[PBEsol on HSE06 geometries] theta-Al2O3, complex formed by O-site N and Al-site Si, charge +1, spin 1/2, on the Al site with 4 O at a mean 1.77 Å and the O site with 3 Al at a mean 1.79 Å, about C1 symmetry, nucleus: Al with 3 O at 1.74 to 1.78 Å and 1 N at 1.86 Å, 1.86 Å from the atom with the most spin (remark: the isotropic part lacks core polarization): ²⁷Al isotropic hyperfine coupling constant = -25.7 MHz, axial part b of the aluminum-27 hyperfine interaction (A∥ = A_iso + 2b) = -0.60 MHz
[harmonic transition-state theory on RPBE//rev-vdW-DF2] elementary step CH3CH2I* → CH3CHI* + H* on Cl-covered Ru(0001) with 5.9 preadsorbed Cl atoms per nm², 1.02 nm² cell (remark: the barrier may be too high, as the path starts above the reactants' lowest state; any barrier to entering the layer is left out): base-10 logarithm of the reaction probability per incident gas molecule at 300 °C, if not blocked by the layer = -15.1
[HSE06] ferroelectric orthorhombic HfO2, complex formed by Hf-site Zr and the O self-interstitial, charge +1, spin 1/2, about C1 symmetry, nucleus: O with 3 Hf at 2.12 to 2.21 Å and 1 Zr at 2.30 Å, 2.55 Å from the atom with the most spin (remark: this charge is never the stable one; the electron may be partly the host's own): ¹⁷O HFC principal value A_ii (lowest in magnitude) = -0.87 MHz, oxygen-17 hyperfine interaction tensor eigenvalue with the middle absolute value = -1.04 MHz, principal component of A(¹⁷O) with the largest absolute value = -9.41 MHz, core-polarization contribution to the ¹⁷O isotropic hyperfine coupling constant = 2.05 MHz
[r2SCAN+rVV10] porous organosilicate glass (SiCOH) with a CH3:Si ratio of 2:3 (Si27C18O45H54 model), reaction Si-CH3 + HBr → Si-Br + CH4 of one molecule with one Si-CH3 bond, at one 1.84 Å bond picked as typical, with the attacked Si bonded to 3 O and 1 C, and the leaving C to 3 H and 1 Si at angles of 110°, 110° and 112° to the bond, with the molecule beside it, before it reacts (remark: the glass is a bond-switching model): d(Si–C) between the attacked and leaving atoms = 1.84 Å, Si–Br_mol distance at the attacked Si = 7.46 Å, distance of the transferred hydrogen atom from the molecule's bromine atom = 1.44 Å, separation between the departing carbon and the hydrogen being transferred = 7.00 Å
[LAK on r2SCAN geometries] amorphous gallium-zinc oxide (2:1 Ga:Zn), Ga atom (with a share of the trapped electrons; neighbours O at 1.85, 1.92 and 1.97 Å; nearest metal Ga at 2.37 Å; 1.68 Å from the defect) at an O vacancy (charge 0; the missing O was bonded to 3 Ga; nearest metals Ga at 1.6 Å, Ga at 1.7 Å, Zn at 3.4 Å, Zn at 3.4 Å and Ga at 3.5 Å) (remark: such values missed their lab check; a learned potential made the glass; includes a lasting rearrangement of the glass): NQCC C_Q for Ga-71 = -27.6 MHz, quadrupole asymmetry parameter η = 0.05
[rev-vdW-DF2//r2SCAN+rVV10] 4H-polytype SiC(000-1) with a single H on each top C atom, after it has adsorbed 3.1 HCl per nm², 0.98 nm² cell (remark: a rebuilt layer, which a real surface needn't reach; on the hexagonally stacked one of this polytype's two terraces; r2SCAN+rVV10 missed its lab check on level shifts): change in vacuum level on surface modification, aligned to the potential in the slab interior = 0.85 eV
[RPBE//rev-vdW-DF2] CH2CHC adsorbed on Al-terminated D023-ZrAl3(110) (remark: the same calculation in rev-vdW-DF2 missed its lab check): E_f (vs. CH4(g), H2(g)) = 4.16 eV
[optB88-vdW//rev-vdW-DF2] the reaction Si2H6* + F* → SiH3SiH2* + HF* on Si-terminated IrSi(011) (axes b < a < c) precovered with 5.1 F per nm², 1.57 nm² cell (remark: the same calculation in rev-vdW-DF2 missed its lab check on clean surfaces' barriers; an adsorbed state may be short-lived; it may split as it lands; the surface itself rearranges; the layer rearranges into a higher form than its reference, and a lower one may exist; the barrier may be too high, as the path starts above the reactants' lowest state; the saddle has no imaginary mode on a rigid slab; DFT didn't follow the whole path): barrier height from the separately adsorbed reactants = 0.94 eV